Calculated properties

Cs3CrS3 (Cmce) by r2SCAN+rVV10 -> electric field gradient V_zz at Cr 0.56 ×10²¹ V/m², chromium electric field gradient (EFG) asymmetry parameter 0.51, magnitude of the Cr quadrupole coupling constant 2.03 MHz, position of the highest-frequency peak in the chromium NQR spectrum 1.06 MHz
BaSr₂Np₃N₈ (barium strontium neptunium nitride) (R3m, No. 160) by r2SCAN -> magnetisation μ_0M 0.046 T
MgCd4Se5 (I-4) by r2SCAN+rVV10 -> n(Cd 4d) per atom summed over filled states 10, barycentre of the filled part of the Cd 4d band referenced to the valence band edge E_v -7.70 eV, n(Se 4p) per atom summed over filled states 5.2, barycentre of the filled part of the Se 4p band referenced to the valence band edge E_v -1.85 eV
MgLi₂SiS₄ (Pmn2₁, No. 31) by r2SCAN -> E_above_hull 0.0 meV per atom, cohesive energy E_c 4.01 eV atom⁻¹, theoretical density 2.00 g cm⁻³
La₂Ir₄CuSn₃ intermetallic (P-4m2, No. 115) by r2SCAN -> La-5d N(E_F) per eV per La atom 0.55, La-4f N(E_F) per eV per La atom 0.094, Ir-5d N(E_F) per eV per Ir atom 0.46, Cu-3d N(E_F) per eV per Cu atom 0.16, Sn-5s N(E_F) per eV per Sn atom 0.068, Sn-5p N(E_F) per eV per Sn atom 0.35
HoPt₂Si₂ (holmium platinum silicide) (P4/nmm, No. 129) by r2SCAN -> elastic shear modulus 33.6 GPa, E 94.6 GPa, Poisson's coefficient ν 0.41, theoretical density 11.9 g cm⁻³, bulk modulus 168 GPa, universal anisotropy index (5G_V/G_R + K_V/K_R − 6) 7.5
MnSc3Hf3N8 (R-3m) by r2SCAN -> n(Mn 3d) per atom summed over filled states 5.1, centre of gravity of the occupied Mn 3d states with respect to the Fermi energy -4.14 eV, n(Sc 3d) per atom summed over filled states 1.4, centre of gravity of the occupied Sc 3d states with respect to the Fermi energy -3.86 eV, n(Hf 5d) per atom summed over filled states 2.1, centre of gravity of the occupied Hf 5d states with respect to the Fermi energy -4.49 eV
ScAg₂Ga intermetallic (F-43m, No. 216) by r2SCAN -> interband part of Im ε(ω) at a photon energy of 3 eV 8.8, interband part of Im ε(ω) at a photon energy of 5 eV 8.3
chalcopyrite silver aluminum telluride by r2SCAN+rVV10 -> elastic constant C11 65.9 GPa, elastic constant C12 41.6 GPa, elastic constant C13 43.4 GPa, elastic constant C33 61.1 GPa, elastic constant C44 23.2 GPa, elastic constant C66 23.5 GPa
MgCdAsO₄F (C2/c, No. 15) by r2SCAN shifted to the HSE06 gap -> direct absorption edge (α = 1 μm⁻¹) 5.06 eV, calculated absorption onset relative to the band gap 0.62 eV, direct absorption edge (α = 10 μm⁻¹) 5.56 eV, optical absorption coefficient for vertical transitions at a wavelength of 589 nm 0.00 per μm, maximum theoretical PV efficiency for a 0.5-micrometer-thick absorber (direct absorption only) 0.0 %
Sc₄CNS₂ (P-3m1, No. 164) by r2SCAN -> free-carrier plasma energy without interband screening 3.13 eV, minimum unscreened plasma energy over polarizations 0.94 eV, lowest plasmon frequency 1.17 eV, interband absorption edge 0.43 eV, transparency window width above the plasmon energy 0.28 eV, α_s (opaque sample) 64 %
Ba₄OF₆ (P6₃mc, No. 186) by r2SCAN -> effective hole mass parallel to the ab plane 20 m₀
Ta₃NbIn₂C₂ (tantalum niobium indium carbide) (P3m1, No. 156) by r2SCAN -> absorption cross section per unit volume of a small sphere in water from 400 to 700 nm 11 μm²/μm³, absorption cross section per unit volume of a small sphere in water from 700 to 1350 nm 6.1 μm²/μm³
LaH₂At (Pmmn, No. 59) by r2SCAN -> d_NN(La–H) 2.34 Å, d_NN(H–At) 3.14 Å
RbKGa₂H₈ (rubidium potassium gallium hydride) (R-3, No. 148) by r2SCAN -> n(Rb 4p) per atom summed over filled states 6.0, barycentre of the filled part of the Rb 4p band referenced to the valence band edge E_v -8.83 eV, n(K 3p) per atom summed over filled states 6.0, barycentre of the filled part of the K 3p band referenced to the valence band edge E_v -11.84 eV, n(Ga 4s) per atom summed over filled states 0.9, barycentre of the filled part of the Ga 4s band referenced to the valence band edge E_v -5.17 eV
K₃Ho₂YSe₆ (potassium holmium yttrium selenide) (C2/m, No. 12) by r2SCAN+rVV10 (remark: 4f levels left out) -> E_above_hull 0.0 meV per atom, theoretical density 4.95 g cm⁻³